Calculated properties

* gaseous Ru(EtCp), name: (ethylcyclopentadienyl)ruthenium: PBE0-D3(BJ)//ωB97X-D3(BJ) (remark: not checked against measurements) adiabatic ionization energy (AIE) 5.50 eV, electron affinity (vertical) 0.47 eV
* gaseous ZnF2, name: zinc difluoride: ωB97M-V//ωB97X-D3(BJ) (remark: not checked against measurements) adiabatic ionization energy (AIE) 13.65 eV, electron affinity (vertical) 0.22 eV, adiabatic EA 0.90 eV, VDE (anion) 2.12 eV
* gaseous InF2(PMe3), name: difluoro(trimethylphosphine)indium: ωB97M-V//ωB97X-D3(BJ) (remark: not checked against measurements) adiabatic ionization energy (AIE) 6.58 eV
* gaseous (CH3)2NCH2CH2CH: ωB97M-V//ωB97X-D3(BJ) (remark: not checked against measurements; a ground state's spin is unsure) adiabatic ionization energy (rearranged cation) 4.44 eV
* gaseous P(tBu)Cl2, name: (tert-butyl)dichlorophosphine: PBE0-D3(BJ)//ωB97X-D3(BJ) (remark: not checked against measurements) adiabatic ionization energy (AIE) 8.47 eV, adiabatic EA 0.83 eV, VDE (anion) 2.73 eV
* gaseous Ru(CO)2(PH3), name: dicarbonyl(phosphine)ruthenium: ωB97M-V//ωB97X-D3(BJ) (remark: not checked against measurements; unsure, as CCSD(T) disagrees) adiabatic ionization energy (AIE) 6.57 eV
* gaseous NFCl2, name: dichlorofluoroamine: B2GP-PLYP-D3(BJ)//ωB97X-D3(BJ) (remark: not checked against measurements) adiabatic ionization energy (AIE) 10.25 eV, electron affinity (vertical) 0.49 eV, adiabatic electron affinity (optimised anion fragmented but still loosely held together) 2.32 eV
* gaseous WO2(NH2)2, name: diamidodioxotungsten: B2GP-PLYP-D3(BJ)//ωB97X-D3(BJ) (remark: not checked against measurements) adiabatic ionization energy (AIE) 9.77 eV, adiabatic EA 0.48 eV, VDE (anion) 1.86 eV
* gaseous CF2ClCF2Cl, name: 1,2-dichlorotetrafluoroethane: PBE0-D3(BJ)//ωB97X-D3(BJ) (remark: not checked against measurements; DFT may falsely share the charge between the ion's pieces) adiabatic ionization energy (the cation is much stretched) 11.22 eV
* gaseous CH2C≡CH, name: propargyl radical: r²SCAN-D4//ωB97X-D3(BJ) adiabatic ionization energy (AIE) 8.85 eV
* gaseous AlCl2(NEtMe), name: dichloro(ethylmethylamido)aluminium: r²SCAN-D4//ωB97X-D3(BJ) (remark: not checked against measurements) adiabatic ionization energy (AIE) 8.03 eV, adiabatic EA 0.84 eV, VDE (anion) 1.88 eV
* gaseous TiBr, name: titanium monobromide: ωB97M-V//ωB97X-D3(BJ) (remark: not checked against measurements) adiabatic ionization energy (AIE) 6.90 eV, electron affinity (vertical) 1.16 eV, adiabatic EA 1.23 eV, VDE (anion) 1.28 eV
* gaseous W(CO)4(NH3), name: amminetetracarbonyltungsten: ωB97M-V//ωB97X-D3(BJ) (remark: not checked against measurements; far from the other functionals) adiabatic ionization energy (AIE) 7.06 eV
* gaseous COBr2, name: carbonyl bromide: r²SCAN-D4//ωB97X-D3(BJ) (remark: not checked against measurements) adiabatic IE to a weakly bound cationic complex of fragments 10.68 eV, electron affinity (vertical) 0.32 eV, adiabatic EA 2.00 eV, VDE (anion) 3.72 eV
* gaseous SiOClBr, name: bromochlorooxosilicon: r²SCAN-D4//ωB97X-D3(BJ) adiabatic ionization energy (AIE) 10.34 eV
* gaseous WF5(NMe3), name: pentafluoro(trimethylamine)tungsten: ωB97M-V//ωB97X-D3(BJ) (remark: not checked against measurements) adiabatic ionization energy (AIE) 7.93 eV
* gaseous CoCl2(AsH3), name: (arsine)dichlorocobalt: CCSD(T)//ωB97X-D3(BJ) (remark: not checked against measurements; a ground state's spin is unsure) adiabatic ionization energy (AIE) 9.14 eV
* gaseous BH2Br, name: bromoborane: r²SCAN-D4//ωB97X-D3(BJ) adiabatic ionization energy (AIE) 10.57 eV
* gaseous GeOCl2, name: dichlorooxogermanium: ωB97M-V//ωB97X-D3(BJ) (remark: not checked against measurements) adiabatic ionization energy (AIE) 10.30 eV, electron affinity (vertical) 1.03 eV, adiabatic EA 2.60 eV, VDE (anion) 3.81 eV
* gaseous RuMe2, name: dimethylruthenium: r²SCAN-D4//ωB97X-D3(BJ) (remark: not checked against measurements) adiabatic ionization energy (AIE) 7.19 eV, electron affinity (vertical) 0.66 eV
* gaseous CoCp(CO)(N2), name: carbonyl(cyclopentadienyl)(dinitrogen)cobalt: ωB97M-V//ωB97X-D3(BJ) (remark: not checked against measurements; the double hybrid and the other functionals disagree; a ground state's spin is unsure) adiabatic ionization energy (AIE) 6.49 eV
* gaseous SiHBrI2, name: bromodiiodosilane: CCSD(T)//ωB97X-D3(BJ) (remark: not checked against measurements) adiabatic ionization energy (rearranged cation) 9.36 eV, electron affinity (vertical) 0.06 eV, adiabatic EA 1.33 eV, VDE (anion) 2.52 eV
* gaseous Sn(NEtMe)3, name: tris(ethylmethylamido)tin: B2GP-PLYP-D3(BJ)//ωB97X-D3(BJ) (remark: not checked against measurements; the ion is at best metastable) adiabatic ionization energy (AIE) 6.00 eV
* gaseous Co(SiH3)(CO)2, name: dicarbonyl(silyl)cobalt: CCSD(T)//ωB97X-D3(BJ) (remark: not checked against measurements; a ground state's spin is unsure; spin-contaminated) adiabatic ionization energy (rearranged cation) 6.92 eV, adiabatic EA 2.08 eV
* gaseous C2HF, name: fluoroacetylene: r²SCAN-D4//ωB97X-D3(BJ) adiabatic ionization energy (AIE) 10.84 eV
* gaseous ZrO, name: zirconium monoxide: CCSD(T)//ωB97X-D3(BJ) (remark: a ground state's spin is unsure) adiabatic ionization energy (AIE) 6.89 eV
* gaseous FeI2(CO)3, name: tricarbonyldiiodoiron: ωB97M-V//ωB97X-D3(BJ) (remark: not checked against measurements; a ground state's spin is unsure; spin-contaminated; lacks the spin-orbit correction) adiabatic ionization energy (rearranged cation) 8.64 eV
* gaseous YCl3(C2H4), name: trichloro(ethylene)yttrium: B2GP-PLYP-D3(BJ)//ωB97X-D3(BJ) (remark: not checked against measurements; DFT may falsely share the charge between the ion's pieces) adiabatic IE to a weakly bound cationic complex of fragments 10.07 eV
* gaseous LaF3, name: lanthanum trifluoride: B2GP-PLYP-D3(BJ)//ωB97X-D3(BJ) (remark: this method's mean absolute error is over its lab check's limit) adiabatic ionization energy (AIE) 11.86 eV
* gaseous TiCl2I, name: dichloroiodotitanium: ωB97M-V//ωB97X-D3(BJ) (remark: not checked against measurements; unsure, as CCSD(T) disagrees) adiabatic ionization energy (AIE) 8.97 eV
* gaseous RhH2F, name: fluorodihydridorhodium: CCSD(T)//ωB97X-D3(BJ) (remark: not checked against measurements; a species has a lower, rearranged form; a ground state's spin is unsure) adiabatic ionization energy (rearranged cation) 9.47 eV
* gaseous SiHClI2, name: chlorodiiodosilane: ωB97M-V//ωB97X-D3(BJ) (remark: not checked against measurements) adiabatic ionization energy (rearranged cation) 9.38 eV, adiabatic EA 1.29 eV, VDE (anion) 2.63 eV